Simulation summary

Formula  Space group  Functional  Result
Li4Sc2O5  Cmmm  r²SCAN  formation energy -2.87 eV/atom
rhombohedral O3SiSn  R-3  r²SCAN+rVV10  volume 13.3 Å³/atom